Calculated properties

## orthorhombic MoPtSi (Pnma)
r²SCAN results
share of sunlight that a flat surface absorbs: 46 %
plasmonic quality −ε1/ε2 at 633 nm: 0.00
reflectance at 633 nm: 55 %
transmittance of daylight through a film 10 nm thick: 19 %

## PdAsSe (P213)
r²SCAN results
share of sunlight that a flat surface absorbs: 48 %
plasmonic quality −ε1/ε2 at 633 nm: 0.00
reflectance at 633 nm: 46 %

## hexagonal BaSn₃ (P6₃/mmc)
r²SCAN results
share of sunlight that a flat surface absorbs: 40 %
plasmonic quality −ε1/ε2 at 532 nm: 0.00
reflectance at 532 nm: 57 %
transmittance of daylight through a film 10 nm thick: 22 %
contrast of the reflectance between polarisations at 532 nm: 13 points

## LuSe3 (P4/nmm)
r2SCAN+rVV10 results
share of sunlight that a flat surface absorbs: 36 %
plasmonic quality −ε1/ε2 at 633 nm: 3.50
reflectance at 633 nm: 68 %

## tetragonal LiHg₂In₂ (I4/mmm)
r2SCAN+rVV10 results
share of sunlight that a flat surface absorbs: 17 %
plasmonic quality −ε1/ε2 at 633 nm: 1.50
reflectance at 633 nm: 83 %
transmittance of daylight through a film 10 nm thick: 15 %
contrast of the reflectance between polarisations at 633 nm: 8 points
ratio of the second-greatest to the greatest of the three principal plasma energies: 1

## tetragonal MgPt₂ZnSn₂ (P-4m2)
r2SCAN+rVV10 results
share of sunlight that a flat surface absorbs: 23 %

## orthorhombic CaPdCd (Pnma)
r²SCAN results
share of sunlight that a flat surface absorbs: 33 %
plasmonic quality −ε1/ε2 at 555 nm: 0.79
reflectance at 555 nm: 67 %
transmittance of daylight through a film 10 nm thick: 37 %
contrast of the reflectance between polarisations at 555 nm: 1 points

## CsCl-type CaPd
r²SCAN results
share of sunlight that a flat surface absorbs: 31 %
plasmonic quality −ε1/ε2 at 633 nm: 1.54
reflectance at 633 nm: 75 %
transmittance of daylight through a film 10 nm thick: 50 %
contrast of the reflectance between polarisations at 633 nm: 0 points
ratio of the second-greatest to the greatest of the three principal plasma energies: 1

## orthorhombic Pt₃Sb₂ (Ibam)
r²SCAN results
share of sunlight that a flat surface absorbs: 41 %
plasmonic quality −ε1/ε2 at 633 nm: 0.22
reflectance at 633 nm: 58 %
transmittance of daylight through a film 10 nm thick: 24 %

## cubic PdSn₂ (Fm-3m)
r²SCAN results
share of sunlight that a flat surface absorbs: 33 %
plasmonic quality −ε1/ε2 at 633 nm: 0.17
reflectance at 633 nm: 64 %
transmittance of daylight through a film 10 nm thick: 16 %

## orthorhombic CaPtGe (Pnma)
r²SCAN results
share of sunlight that a flat surface absorbs: 43 %
plasmonic quality −ε1/ε2 at 633 nm: 0.38
reflectance at 633 nm: 55 %
transmittance of daylight through a film 10 nm thick: 47 %

## trigonal YSiCl (P-3m1)
r2SCAN+rVV10 results
share of sunlight that a flat surface absorbs: 49 %
plasmonic quality −ε1/ε2 at 633 nm: 0.02
reflectance at 633 nm: 52 %

## tetragonal PtCu₄Al₂ (I4/mmm)
r²SCAN results
share of sunlight that a flat surface absorbs: 26 %
plasmonic quality −ε1/ε2 at 800 nm: 1.67
reflectance at 800 nm: 82 %
transmittance of daylight through a film 10 nm thick: 42 %
contrast of the reflectance between polarisations at 800 nm: 1 points
ratio of the second-greatest to the greatest of the three principal plasma energies: 1

## rhombohedral SrCu₄As₂ (R-3m)
r²SCAN results
share of sunlight that a flat surface absorbs: 56 %
plasmonic quality −ε1/ε2 at 555 nm: 0.00
reflectance at 555 nm: 49 %
transmittance of daylight through a film 10 nm thick: 25 %
contrast of the reflectance between polarisations at 555 nm: 3 points
ratio of the second-greatest to the greatest of the three principal plasma energies: 1

## trigonal Y₃C₂ (P-3m1)
r2SCAN+rVV10 results
share of sunlight that a flat surface absorbs: 62 %
plasmonic quality −ε1/ε2 at 633 nm: 0.00
reflectance at 633 nm: 38 %
transmittance of daylight through a film 10 nm thick: 37 %
contrast of the reflectance between polarisations at 633 nm: 6 points
mean ε2 of the transitions between bands from 800 to 2500 nm: 8.4

## tetragonal YSbTe (P4/nmm)
r²SCAN results
share of sunlight that a flat surface absorbs: 51 %
plasmonic quality −ε1/ε2 at 633 nm: 0.00
reflectance at 633 nm: 37 %
transmittance of daylight through a film 10 nm thick: 50 %